formula  symmetry  method  remark  result
monoclinic GeTi$_2$O$_6$  #5  WC  doubtful  electron effective mass 1.86 m_0
rhombohedral BiFeO3  R3c  SCAN  -  computed band gap E$_g$ 1.93 eV